## Ba2NF in R-3m
r2SCANh results
enthalpy of formation: -1.97 eV per atom